SiN(CH3)2* on TiSi2(131) (C54 phase, Si/Ti termination, cell with a < b < c) / rev-vdW-DF2 (remark: this method missed its lab check) / formation energy (gas-phase reference states: CH4, NH3, SiH4, H2): -0.23 eV
a-HfO2 with an OH site density of 6.7 sites/nm², tetrakis(dimethylamido)hafnium adsorbed on a full inhibitor layer of CF3COOH (bound by CF3COOH + OH* → C2O2F3* + H2O; 4.2 per nm²), 1.19 nm² supercell / r²SCAN+rVV10 (remark: one patch of a glass that a learned potential made) / q_Bader of the adsorbed molecule: 0.08 e
an isolated pair of neutral Nb and Cd atoms, lowest electronic state found, head-on collision, by centre-of-mass energy / scalar-relativistic MP2 (remark: not checked against measurements) / distance of closest approach at 3000 eV: 0.4913 Å
gas-phase dissociative ionization e⁻ + α-terpinene → C10H15⁺ (SMILES C[C](C)C1=CC=C(C)CC1) + H + 2 e⁻, parent molecule: 1-isopropyl-4-methyl-1,3-cyclohexadiene / r²SCAN-D4//ωB97X-D3(BJ) / thermodynamic energy threshold E_thr at 0 K: 9.04 eV
H_Se defect in a free-standing GaSe monolayer / hybrid DFT (HSE06) (remark: a lower bound, as the guest's own compounds aren't counted; not checked against measurements) / defect formation energy in the neutral charge state, Ga-rich limit, H2 gas as the H reservoir: 1.87 eV / defect formation energy in the neutral charge state, Se-rich limit, H2 gas as the H reservoir: 3.29 eV
amorphous In-Ga-Zn oxide (In:Ga:Zn = 4:1:1), In atom (bonded to 6 O at 2.06 to 2.58 Å), defect-free, quenched sample 3 / HSE06 on r²SCAN geometries (remark: such values missed their lab check, which had only other elements; a learned potential made the glass) / nuclear quadrupole interaction constant C_Q(¹¹⁵In): 256 MHz
(2×2)-O_hcp/Ru(0001) at θ_O = 0.25, surface Ru atom (bonded to 12 Ru; 3.2 Å below the surface's top heavy atom; one of 16 alike) / PBEsol ΔSCF on r²SCAN+rVV10 geometries / Ru 3d5/2 binding energy (referenced to the Fermi level, calibrated to one measured line): 280.17 eV / Ru 3d5/2 core-level shift with respect to the substrate line: 0.17 eV
underdense amorphous InGaZnO4 of density 4.75 g/cm³, O atom (bonded to 1 In and 2 Zn; 3.49 Å from the defect) at an O vacancy (charge 0; the missing O was bonded to 1 In and 2 Zn; nearest metals In at 2.0 Å, Zn at 2.2 Å, Zn at 2.6 Å, Ga at 3.1 Å and Ga at 3.3 Å) / LAK on r²SCAN geometries (remark: such values missed their lab check; a learned potential made the glass; includes a lasting rearrangement of the glass) / ¹⁷O quadrupole coupling C_Q (eQV_zz/h): 5.50 MHz
H-covered AlN(0001), reaction NH3(g) + H* → NH2* + H2(g) (exchange with a surface group; the molecule's H atom bonds to the surface group's H atom, and the rest of the molecule stays on the surface) at a surface Al atom, H on three top atoms in four, 1.00 nm² cell / transition-state theory on HSE06-D3(BJ)//r²SCAN+rVV10 (remark: not checked against measurements) / base-10 logarithm of the rate constant (s⁻¹) at 1100 °C, with the adsorbed state as the initial state: 8.0 / base-10 logarithm of the rate constant (s⁻¹) at 1350 °C, with the adsorbed state as the initial state: 8.8 / base-10 logarithm of the rate constant (s⁻¹) at 1600 °C, with the adsorbed state as the initial state: 9.5
gas-phase reaction [ZnH(OtBu)]2 → 2 ZnH(OtBu) / ωB97M(2)//PBE0-D3(BJ) (remark: not checked against measurements) / enthalpy of dissociation at 298 K: 171.5 kJ mol⁻¹
clean (110) facet of W, reaction Mo(C6H6)2 → C12H11Mo* + H* (by C-H scission) at a full inhibitor layer of acetylacetone (enol) (bound by Hacac → C5H7O2* + ½ H2; 2.7 per nm²), less one molecule per cell,, 1.48 nm² supercell / r²SCAN+rVV10 (remark: a spectator ligand has slipped on or left its metal; other bonds change too) / Bader atomic charge of the W atom taking part in the reaction, at the transition state: 0.34 e / Bader atomic charge of the C atom taking part in the reaction, at the transition state: -0.34 e / Bader atomic charge of the H atom taking part in the reaction, at the transition state: -0.12 e
CuAu3 (space group Pm-3m), averaged over orientations, single crystal with fully diffuse surfaces / r²SCAN + SOC + a Boltzmann size-effect model (remark: not checked against measurements; its bulk resistivity comes from a calculation that missed its lab check) / ρ_film (5 nm, 295 K): 16.3 micro-ohm cm / ρ_film (10 nm, 295 K): 11.6 micro-ohm cm / ρ_film (20 nm, 295 K): 8.90 micro-ohm cm / ρ_film (50 nm, 295 K): 7.19 micro-ohm cm